Calculated properties

tetragonal TaHfN (P4/nmm, No. 129) by PET-OMAD-S (machine-learned potential) => formation energy from the elements -0.91 eV atom⁻¹
GeZr3O8 (I4/mmm) by r2SCAN => formation energy from the elements -2.96 eV atom⁻¹
Al2B2N3P (P-6m2) by PBE+D3(BJ) => formation energy from the elements -0.33 eV atom⁻¹
cubic ordered Ta0.5Nb0.5V2 (F-43m, No. 216) by WC (remark: doubtful: it includes the strain energy of another functional's geometry) => formation energy from the elements -0.07 eV atom⁻¹
hexagonal TbV6In4Ge2 (P6/mmm, No. 191) by PBE => formation energy from the elements -0.15 eV atom⁻¹
tetragonal Sr2AsNbO6 (P4/mmm, No. 123) by SevenNet-l3i5 (machine-learned potential) => formation energy from the elements -2.35 eV atom⁻¹
SnGe (P63/mmc) by r2SCAN => formation energy from the elements 0.30 eV atom⁻¹
tetragonal Zn3Ge2 (P4/mbm, No. 127) by MACE-MPA-0 (machine-learned potential) => formation energy from the elements 0.21 eV atom⁻¹
tetragonal TaNiAl2 (I4/mmm, No. 139) by PBE (remark: doubtful: it includes the strain energy of another functional's geometry) => formation energy from the elements -0.11 eV atom⁻¹
orthorhombic HfTi2VO8 (Cmm2, No. 35) by PBE => formation energy from the elements -2.95 eV atom⁻¹
SnCd3Se2Te2 (P4mm) by rev-vdW-DF2 => formation energy from the elements -0.38 eV atom⁻¹
Ta2Mo2CN3 (C2/m) by r2SCAN (remark: doubtful: it includes the strain energy of another functional's geometry) => formation energy from the elements -0.73 eV atom⁻¹
monoclinic Cs2CoZn2O4 (C2/c, No. 15) by PBE+U => formation energy from the elements -1.53 eV atom⁻¹
tetragonal Fe2Co3Au3 (P4mm, No. 99) by PET-OMat-S (machine-learned potential) => formation energy from the elements 0.10 eV atom⁻¹
rhombohedral ordered Ga0.2Al0.8Sb (R3m, No. 160) by PET-OMat-S+D3(BJ) (machine-learned potential) => formation energy from the elements -0.06 eV atom⁻¹
B2 TiPt by PBEsol => formation energy from the elements -0.78 eV atom⁻¹